Simulation summary

Formula & Case & Theory & Remark & Result \\
\hline
bare NiAl(110) & Al atom (bonded to 3 C, and to 2 Ni and Al of the surface) of intact adsorbed AlEt3, coverage 1.08 per nm² & RPBE ΔSCF on r2SCAN+rVV10 geometries & its lab check passed, but had no case like this; its calibration, in a metal, may not carry over & Fermi-referenced Al 2p3/2 XPS binding energy calibrated to a single measured peak 72.36 eV \\
bare RuAl(110) surface & surface Al atom (bonded to 6 Ru and 2 Al, and to O of the adsorbate; 0.1 Å above the adsorbate-free surface's top heavy atom) beside intact adsorbed AlMe2(OiPr), θ = 1.00 nm⁻² & PBEsol ΔSCF on r2SCAN+rVV10 geometries & its lab check passed, but had no case like this; its calibration, in a metal, may not carry over; at best metastable, as a reacted form is lower & Fermi-referenced Al 2p3/2 XPS binding energy calibrated to a single measured peak 72.34 eV \\
(101) face of alpha-cristobalite SiO$_2$ carrying 4.9 hydroxyls per square nanometre as single silanols & Al atom (in C2H5Al; bonded to 2 C, and to 2 O of the surface) of the adsorbed product of the step O-AlMe2* + H → O-AlMe(CH2)* + H2 (earlier: AlMe3 monomer binds at O-H and loses Me as CH4), θ = 0.61 nm⁻² & r2SCAN ΔSCF on r2SCAN+rVV10 geometries & its lab check passed, but had no case like this; its calibration, in a metal, may not carry over; the product may have lower forms & binding energy E$_b$ of the aluminum 2p3/2 level with respect to the vacuum level of the surface without adsorbates (calibrated to one measured line) 79.25 eV \\
bare α-Al$_2$O$_3$ (0001) substrate & surface Al atom (bonded to 3 O, and to O of the adsorbate; 0.4 Å above the adsorbate-free surface's top heavy atom) beside reacted AlMe2(OiPr) (split into C4H10AlO (on Al and O) and CH3 (on Al)), θ = 0.73 nm⁻² & r2SCAN ΔSCF on r2SCAN+rVV10 geometries & its lab check passed, but had no case like this; its calibration, in a metal, may not carry over; other products may be lower & binding energy E$_b$ of the aluminum 2p3/2 level with respect to the vacuum level of the surface without adsorbates (calibrated to one measured line) 78.93 eV \\
bare AlN(10-10) surface & surface Al atom (bonded to 3 N, and to C of the adsorbate; 0.1 Å above the adsorbate-free surface's top heavy atom; one of 2 alike) beside reacted InMe3 (split into CH3In (on N) and 2 × CH3 (on Al)), θ = 1.08 nm⁻² & PBEsol ΔSCF on r2SCAN+rVV10 geometries & its lab check passed, but had no case like this; its calibration, in a metal, may not carry over; other products may be lower & binding energy E$_b$ of the aluminum 2p3/2 level with respect to the vacuum level of the surface without adsorbates (calibrated to one measured line) 77.49 eV \\
Al(111) (clean surface) & surface Al atom (bonded to 9 Al, and to O of the adsorbate; 0.2 Å above the adsorbate-free surface's top heavy atom) beside intact adsorbed H2O, θ = 0.91 nm⁻² & RPBE ΔSCF on r2SCAN+rVV10 geometries & its lab check passed, but had no case like this & Fermi-referenced Al 2p3/2 XPS binding energy calibrated to a single measured peak 73.17 eV; aluminum 2p3/2 core-electron binding energy shift (ΔCEBE) from the same level in the substrate 0.52 eV \\
clean (010)-oriented NiSi surface (Pnma convention, b shorter than a and c) & Al atom (bonded to 2 C and Cl, and to 2 Ni of the surface) of intact adsorbed AlMe2Cl, θ = 0.89 nm⁻² & RPBE ΔSCF on r2SCAN+rVV10 geometries & its lab check passed, but had no case like this; the thin slab distorts; the surface is metastable, as it has a lower form; its calibration, in a metal, may not carry over; at best metastable, as a reacted form is lower & Fermi-referenced Al 2p3/2 XPS binding energy calibrated to a single measured peak 73.20 eV \\